First-principles data

Formula, System, Theory, Remark, Result
"freestanding HfO2 membrane with (-101) faces and 8 cation layers, derived from the monoclinic P21/c polymorph", "35 Å² surface cell, 1 O swapped for NH on each of the top and bottom faces", r2SCAN+rVV10, not checked against measurements, "surface energy (mean of both faces, relative to the crystal and free NH3 and H2O at 0 K) 2.29 J/m²; energy relative to the bulk monoclinic (P21/c) phase and free NH3 and H2O at 0 K 619.3 meV per cation; energy change from the bare film (per O replaced by NH, taking up NH3 and giving off H2O, negative if favorable) 0.948 eV"
"free-standing ZrO2 slab (parent phase: polar orthorhombic Pca21, orientation: (010), cation layers: 6)", "P ∥ c, 1 × (O → 2 Cl) per face, 27 Å² cell", r2SCAN+rVV10, not checked against measurements, "surface energy (mean of both faces, relative to the crystal and free HCl and H2O at 0 K) 1.06 J/m²; energy relative to the bulk monoclinic (P21/c) phase and free HCl and H2O at 0 K 330.9 meV per cation; energy of the crystal that it was cut from relative to the bulk monoclinic (P21/c) phase 34.8 meV per cation; energy change from the bare film (per O replaced by 2 Cl, taking up HCl and giving off H2O, negative if favorable) -1.726 eV; magnitude of the difference between its faces' vacuum levels 0.00 eV; change in ionisation energy from the bare film (from the bulk band edge, mean of both faces) 1.26 eV"
antipolar Pbca Hf0.5Zr0.5O2 (100) slab in vacuum (6 cation layers), "indices defined for lattice constants 10.0, 5.2, 5.1 Å, hafnium and zirconium occupying alternate planes, nothing adsorbed", one-shot HSE06 on r2SCAN+rVV10 orbitals and geometries, not checked against measurements, surface energy (mean of both faces) 1.85 J/m²; energy relative to the bulk monoclinic (P21/c) phase 564.7 meV per cation; energy of the crystal that it was cut from relative to the bulk monoclinic (P21/c) phase 54.8 meV per cation